DFT results

cinnabar (mercury(II) sulfide), interchange of one Hg atom and one S atom, charge: 0; r²SCAN+rVV10; energy required to interchange two atoms on nearby lattice sites: 2.39 eV
Zr<sub>4</sub>Pt<sub>2</sub>N (Fd-3m), interchange of one Pt atom and one Zr atom, charge: 0; DFT-r2SCAN; energy required to interchange two atoms on nearby lattice sites: 2.18 eV
Fe<sub>7</sub>Co<sub>2</sub> (P-3m1), interchange of one Co atom and one Fe atom, charge: 0; DFT-r2SCAN; energy required to interchange two atoms on nearby lattice sites: -0.14 eV
GaAl2As3 (Cc), Al and Ga on each other's sites, charge: 0; DFT-r2SCAN; energy required to interchange two atoms on nearby lattice sites: -0.01 eV
palladium(II) disulfate (P2<sub>1</sub>/c), interchange of one O atom and one S atom, charge: 0; DFT-r2SCAN (remark: ends as another defect, in which an exchanged atom lies far from the site that it was given); energy required to interchange two atoms on nearby lattice sites: 5.24 eV
BaCuIn<sub>2</sub> (Cmcm), interchange of one Cu atom and one In atom, charge: 0; DFT-r2SCAN; energy required to interchange two atoms on nearby lattice sites: 0.67 eV
Ta<sub>2</sub>Co (I4/mcm), interchange of one Co atom and one Ta atom, charge: 0; DFT-r2SCAN; energy required to interchange two atoms on nearby lattice sites: 2.90 eV
GdY7O12 (I212121), Gd and Y on each other's sites, charge: 0; DFT-r2SCAN; energy required to interchange two atoms on nearby lattice sites: 0.00 eV